InP, Mg replacing In adjacent to a P vacancy, in its lowest form at each charge; DD-r2SCAN; trace of the relaxation volume tensor for q = +2, EF at the VBM: 21.5 Å³; trace of the relaxation volume tensor for q = +2, EF at the CBM: 49.5 Å³; ∂E^f/∂ε_biax, (001) plane, tensile ε > 0, q = +2, EF = VBM: -87 meV/%; strain derivative of the defect formation energy for uniaxial stress along [110] (tensile strain positive), charge state +2, EF at the VBM, minimum over defect orientations: -51 meV/%; maximum strain derivative of the defect formation energy over orientations, uniaxial tension along [110], charge state +2, Fermi level at the VBM: -35 meV/%
monoclinic HfO2 (P21/c), In on Hf's site next to Ta on Hf's site, in its lowest form at each charge; hybrid DFT (HSE06) (remark: not checked against measurements); relaxation volume of the defect with charge 0: -0.9 Å³; slope of the defect formation energy versus biaxial strain in the (001) plane (tensile positive) for charge state 0: 35 meV/%; formation energy change per unit tensile strain under [100] uniaxial stress, defect charge 0: 8 meV/%
zinc-blende GaP (F-43m), Si on Ga's site next to Zn on Ga's site, in its lowest form at each charge; DD-r2SCAN (remark: not checked against measurements); relaxation volume of the defect with charge 0: -4.5 Å³; lowest (most negative or least positive) strain derivative of the formation energy among defect orientations, (001) biaxial tension, q = 0: 26 meV/%; (dE_f/dε_∥)_max over orientations, (001) biaxial strain, tension positive, q = 0: 31 meV/%; strain derivative of the defect formation energy for uniaxial stress along [110] (tensile strain positive), charge state 0, minimum over defect orientations: 12 meV/%; maximum ∂E_form/∂ε over orientations, uniaxial tension along [110] with lateral relaxation, charge state 0: 15 meV/%
MgO, Ga replacing Mg adjacent to N replacing O, in its lowest form at each charge; DD-r2SCAN (remark: not checked against measurements); relaxation volume of the defect with charge 0: 1.7 Å³; lowest (most negative or least positive) strain derivative of the formation energy among defect orientations, (001) biaxial tension, q = 0: -48 meV/%; (dE_f/dε_∥)_max over orientations, (001) biaxial strain, tension positive, q = 0: -17 meV/%; strain derivative of the defect formation energy for uniaxial stress along [110] (tensile strain positive), charge state 0, minimum over defect orientations: -22 meV/%; maximum ∂E_form/∂ε over orientations, uniaxial tension along [110] with lateral relaxation, charge state 0: -8 meV/%
rutile GeO2, Al replacing Ge adjacent to Al replacing Ge, in its lowest form at each charge; DD-r2SCAN (remark: the pair may not be bound; not checked against measurements); trace of the relaxation volume tensor for q = -2, EF at the VBM: 0.9 Å³; trace of the relaxation volume tensor for q = -2, EF at the CBM: -15.8 Å³; ∂E^f/∂ε_biax, (001) plane, tensile ε > 0, q = -2, EF = VBM: -41 meV/%; strain derivative of the defect formation energy under uniaxial tension along [100], charge state -2, Fermi level at the VBM: -11 meV/%
rutile SnO2 (No. 136), Tc replacing Sn, in its lowest form at each charge; DD-r2SCAN (remark: not checked against measurements); relaxation volume of the defect with charge 0: -2.4 Å³
HfSiO4 (I41/amd), Y on Hf's site next to Y on Hf's site, in its lowest form at each charge; hybrid DFT (HSE06) (remark: the pair may not be bound; not checked against measurements); trace of the relaxation volume tensor for q = -2, EF at the VBM: 18.7 Å³; trace of the relaxation volume tensor for q = -2, EF at the CBM: 10.8 Å³; ∂E^f/∂ε_biax, (001) plane, tensile ε > 0, q = -2, EF = VBM: -349 meV/%; strain derivative of the defect formation energy for uniaxial stress along [100] (tensile strain positive), charge state -2, EF at the VBM, minimum over defect orientations: -167 meV/%; maximum strain derivative of the defect formation energy over orientations, uniaxial tension along [100], charge state -2, Fermi level at the VBM: -165 meV/%
beta-Ga2O3, Li replacing Ga adjacent to Sn replacing Ga, in its lowest form at each charge; DD-r2SCAN (remark: not checked against measurements); relaxation volume of the defect with charge 0: 8.5 Å³